[r²SCAN] CuIr2Y2 (No. 71): plasma energy (a) = 3.9 eV, plasma energy (b) = 4.2 eV, plasma energy (c) = 3.8 eV
[r²SCAN] 1T-NiTe2 (P-3m1): plasma energy (a) = 4.8 eV, plasma energy (c) = 4.5 eV
[r²SCAN] Pd2BaSi2 (No. 63): plasma energy = 3.4 eV, root mean square Fermi speed = 0.63 ×10⁶ m/s, states of both spins at Fermi level = 0.26 per eV per atom, electron phonon coupling lambda = 0.28, transport electron phonon coupling = 0.31, phonon energy below which half of the transport coupling lies = 15 meV
[r²SCAN] Zr2CN (No. 166): plasma energy (a) = 6.6 eV, plasma energy (c) = 6.4 eV